DFT results

Within HSE06 on r²SCAN geometries, an O atom (neighbours Ga at 2.11 Å (which has 5 O), In at 2.16 Å (6 O), In at 2.17 Å (6 O), In at 2.28 Å (4 O); 3.07 Å from the defect) at an O vacancy (charge +1; the missing O was bonded to 4 In; nearest metals In at 2.1 Å, In at 2.2 Å, In at 2.6 Å, In at 2.6 Å and In at 3.7 Å) in amorphous InGaZnO_x (In/Ga/Zn molar ratio 3/1/1) (remark: a learned potential made the glass; the structure isn't a minimum in HSE06; it may ionize in a larger cell; this form is never the stable one in HSE06) is found to have a s contribution to the local spin moment in the PAW sphere of 0.007 electrons and an on-site p spin magnetisation within the PAW radius of 0.041 electrons.

An O atom (bonded to C and Al) of intact adsorbed AlMe2(OiPr) on α-cristobalite SiO2(101) surface with 2.4 OSi(CH3)3 and 2.4 OH groups per nm² (coverage 0.61 per nm²) was studied in HSE06 ΔSCF on r²SCAN+rVV10 geometries (remark: not checked against measurements; one of several forms of this termination), where its shift in oxygen 1s binding energy from that of oxygen bonded to carbon and aluminum in dimethylaluminium isopropoxide vapour equals -1.72 eV.

Within r²SCAN+rVV10, a free-standing (111) slab of polar orthorhombic (Pca21) HfO2 with 5 cation layers (polar axis c, with 1 × (O added as a peroxide) on each face per 45 Å² cell) (remark: not checked against measurements) is found to have a mean bond length of peroxide O bound to 1 cation (at the polarization's negative face) of 2.06 Å, a mean Bader charge of peroxide O bound to 1 cation (at the polarization's negative face) of -0.59 e, a mean bond length of peroxide O bound to 2 cations (at the polarization's negative face) of 2.17 Å and a mean Bader charge of peroxide O bound to 2 cations (at the polarization's negative face) of -0.74 e.

Substitutional antimony on the carbon site (SbC) in 4H-silicon carbide (P6_3mc) (4H polytype, hexagonal (h) C site, charge +1, no free-carrier scattering, averaged over directions) was studied in PBEsol (partly with r²SCAN force constants) + T-matrix and Boltzmann transport (remark: the same calculation in r2SCAN missed its lab check on dopants that give free carriers; the defect's scattering is probably a little low; rough, as it's largely extrapolated to long waves; from a small supercell, whose images affect the defect strongly), where its 300 K lattice thermal conductivity at a defect density of 1E21 cm-3 equals 44.3 W/(m K).

Within DD-r²SCAN, the fluorine–carbon complex (FO–CO) in beta-gallium oxide (C2/m) (in its lowest form at each charge) (remark: not checked against measurements) is found to have a lowest principal value of the elastic dipole tensor for q = -1, E_F = E_VBM (positive = expansive) of 11.5 eV, a P_2 (principal elastic dipole components ordered P_1 ≤ P_2 ≤ P_3, positive = expansive), q = -1, E_F = E_VBM of 15.6 eV and a maximum eigenvalue of the elastic dipole tensor P_ij for q = -1 and E_F = E_VBM (positive = expansive) of 16.3 eV.

A C atom (in a molecule with no bond to the surface; bonded to 3 C and Ru; one of 2 alike) of intact adsorbed Ru(EtCp)2 on bare NiAl(110) (coverage 1.08 per nm²) was studied in RPBE ΔSCF on r²SCAN+rVV10 geometries (remark: its lab check passed, but had no case like this; the hole is probably overscreened in this small cell), where its C 1s core-level binding energy (CLBE, Fermi-level reference, aligned to one measured peak) equals 284.71 eV.

Within DFT-PBEsol, the densely packed, square-faceted A step on the (111) facet of Al (aluminum) (Fm-3m) (unreconstructed, one layer high, from the vicinal (557) surface with terraces 13.9 Å wide) (remark: the same calculation in r2SCAN+rVV10 missed its lab check) is found to have an E_step per period along the step of 250 meV and a step line energy of 88.0 meV/Å.

Within ωB97M-V/SMD//B3LYP-D4, the Si–O bond-breaking reaction between the F⁻ ion and Si(OH)2F-OH under aqueous conditions (3 further explicit waters, etchant at 1 mol/L, associative path) (remark: this method missed its lab check) is found to have a gas-phase electronic energy term in the Gibbs free energy barrier ΔG‡ at 25 °C of 72.8 kJ mol⁻¹, an implicit solvation contribution to the free energy barrier at 25 °C of 6.9 kJ mol⁻¹, a zero-point component ΔE_ZPE of the Gibbs activation energy at 25 °C of -8.8 kJ mol⁻¹, a finite-temperature enthalpy correction to the Gibbs free energy barrier (without ZPVE) at 25 °C of -3.6 kJ mol⁻¹ and a contribution of the entropy of activation to ΔG‡ at 25 °C (−TΔS‡) of 8.2 kJ mol⁻¹.

Within optB88-vdW//rev-vdW-DF2, I elimination from adsorbed cyclo[CH(SiI2)CHCHCHCH] to adsorbed cyclo[CH(SiI)CHCHCHCH] plus adsorbed I on the Si-terminated NbSi2(10-12) surface (remark: not checked against measurements; a bond is so stretched that an adsorbate may be little more than its pieces) is found to have a reaction energy E_rxn, non-interacting separate adsorbates of -0.27 eV.

A kink in the B step (close-packed, with a triangular microfacet) on the (111) surface of Cu (Fm-3m) (unreconstructed, from the vicinal (13 15 7) surface with kinks 8.8 Å apart and terraces 7.3 Å wide) was studied in DFT-PBEsol (remark: the same calculation in r2SCAN+rVV10 missed its lab check; not converged with the slab's thickness or the k-mesh), where its E_kink equals 149 meV, its inverse linear density of thermal kinks estimated at 25 °C with no kink–kink interaction equals 43 nm, its inverse linear density of thermal kinks estimated at 200 °C with no kink–kink interaction equals 5.2 nm and its inverse linear density of thermal kinks estimated at 400 °C with no kink–kink interaction equals 1.9 nm.

the reaction Al(C2H5)(EtCp)* → Al(EtCp)* + C2H5* on Al-terminated RuAl(100) was studied in optB88-vdW//rev-vdW-DF2 (remark: the same calculation in rev-vdW-DF2 missed its lab check), where its reaction barrier measured from the adsorbed reactant equals 0.60 eV.

Within ωB97X-D3(BJ), gaseous SiH(SiH3)2⁺ (singlet, cation of: hydridobis(silyl)silicon) is found to have a Si–H distance (center to ligand) of 1.481 Å, a Si-Si distance (center to ligand) of 2.350 Å, a H-Si-Si angle (at the central atom) of 114 degrees and a Si-Si-Si angle (at the central atom) of 131 degrees.